Computed values

Task: estimate the r2SCAN result for Ge3Te4 [C2/m].
Answer: DOS within ~0.4 eV of E_F 0.399 states/eV per atom

Task: estimate the r2SCAN+rVV10 result for a sheet of PbO [P63mc] (thickness 1 layer).
Answer: conduction-band effective mass 0.57 m₀

Q: What does r2SCAN give for Ag substituting for Zn (site 6 of 6) in ZnO [P3m1] (16.7% Ag)?
A: The a-axis length is 3.235 Å, the unit-cell edge length c is 16.34 Å, the mean distance between the dopant and its 4 nearest neighbours is 2.194 Å and the ΔV/V (per-atom volumes) is 4.517 %.

Task: estimate the PBEsol result for the (11-20) surface of CsLiHgF6 [P312] (10.9 Å film) (remark: doubtful: the cells may differ in a second way, such as a distortion that only some of them made, so their differences needn't come from the stated change).
Answer: ionisation energy 7.7 eV

Task: estimate the HSE06 result for LaCrCl6 [Fm-3m].
Answer: cell volume per atom 33 Å3/atom

Task: estimate the r2SCAN+D3(BJ) result for a Ba2GeO2S2(010) slab [P21/m] (d_slab = 12.2 Å).
Answer: ionisation energy 5.9 eV

Q: What does SevenNet-0 (machine-learned potential) give for Cu2PtFe [I-4m2] (remark: without LO-TO splitting)?
A: The highest phonon wavenumber at q = 0 (without LO–TO splitting) is 199 1/cm.

Task: estimate the PBEsol result for a ZnCuBa2(10-10) slab [P63/mmc] (d_slab = 11.6 Å) (remark: doubtful: the k-mesh, or the interpolation on it, may be too coarse).
Answer: DOS within ~0.2 eV of E_F 0.885 states/eV per atom